Simulation summary

1. SiH2Cl2* → SiHCl2* + H* step on the Si-terminated RhSi(011) slab (MnP prototype, axes b < a < c): harmonic transition-state theory on optB88-vdW//rev-vdW-DF2 (remark: the same calculation in rev-vdW-DF2 missed its lab check on barriers) log10 of the forward rate constant in s⁻¹ (200 °C) 11.2, log10 of the forward rate constant in s⁻¹ (300 °C) 11.3, log10 of the forward rate constant in s⁻¹ (400 °C) 11.4, log10 of the backward rate constant in s⁻¹ (300 °C, per site at unit coverages) 2.3, log10 of the reaction probability per collision from the gas (300 °C) -0.3
2. Mo–H bond scission of MoH* to Mo* + H* over Mo(110): harmonic transition-state theory on r2SCAN+rVV10//rev-vdW-DF2 (remark: the same calculation in rev-vdW-DF2 missed its lab check on barriers) log10 of the forward rate constant in s⁻¹ (200 °C) 11.5, log10 of the forward rate constant in s⁻¹ (300 °C) 11.8, log10 of the forward rate constant in s⁻¹ (400 °C) 12.0, log10 of the backward rate constant in s⁻¹ (300 °C, per site at unit coverages) 10.3
3. the reaction CCHCHC(C)O* → CHCHC* + CCO* on Rh(211): harmonic transition-state theory on r2SCAN+rVV10//rev-vdW-DF2 (remark: the same calculation in rev-vdW-DF2 missed its lab check on barriers; the slab's lower magnetic state isn't used) log10 of the forward rate constant in s⁻¹ (200 °C) 0.9, log10 of the forward rate constant in s⁻¹ (300 °C) 3.1, log10 of the forward rate constant in s⁻¹ (400 °C) 4.7, log10 of the backward rate constant in s⁻¹ (300 °C, per site at unit coverages) 0.8
4. CH3CH2CH2CH3(ads) → CH3CH2CH2CH2(ads) + H(ads) on NiSi(111) with mixed Ni/Si termination: harmonic transition-state theory on rev-vdW-DF2 (remark: this method missed its lab check on barriers) log10 of the forward rate constant in s⁻¹ (200 °C) 0.0, log10 of the forward rate constant in s⁻¹ (300 °C) 2.0, log10 of the forward rate constant in s⁻¹ (400 °C) 3.4, log10 of the backward rate constant in s⁻¹ (300 °C, per site at unit coverages) -4.8, log10 of the reaction probability per collision from the gas (300 °C) -10.0